At the r2SCAN+D3(BJ) level, a sheet of Bi2Te3 (R-3m) (3 layers) shows an EA of 4.36 eV. When Bi2Te3 (R-3m) is measured, the electron affinity is 5.2 eV.
At the PBE+D3(BJ) level, an atomically thin sheet of rhombohedral Bi2SSeTe (#160) (3 layers) (remark: doubtful) shows an EA of 4.65 eV.